DFT results

compound & space group & system & method & calculated band gap [eV] \\
\hline
InAlAsSb & Pmmn & (100) surface, 22.5 Å film & HSE06 & 0.00 \\